DFT results

diamond cubic Si (Fd-3m), interstitial K, charge +1
functional: r2SCAN
isotropic on-site force constant of K: 13.3 eV/Å²